Computed values

Formula; System; Method; Remark; ε(+1/0) − E_VBM, a-In2O3 [eV]
an O vacancy with added 2 H near the interface of amorphous HfO2 on amorphous In2O3; 5.4 Å into the amorphous HfO2 from interface 1; TASK; "one site in one model; a metastable level in HSE06; the same calculation in HSE06 missed its lab check"; 0.84